{"formula": "Ag5V2O8", "sg": "#81", "case": "neutral vacant O site", "xc": "r2SCAN", "vacancy-induced Δμ_tot [μ_B]": -2.31}
{"formula": "Pd5Tl3", "sg": "#164", "case": "neutral vacant Pd site", "xc": "r2SCAN", "vacancy-induced Δμ_tot [μ_B]": 0.00}
{"formula": "BiZnCl4", "sg": "#126", "case": "neutral vacant Bi site", "xc": "r2SCAN", "vacancy-induced Δμ_tot [μ_B]": 1}
{"formula": "TlNbO4", "sg": "P2/c", "case": "neutral O vacancy", "xc": "HSE06", "vacancy-induced Δμ_tot [μ_B]": 0.00}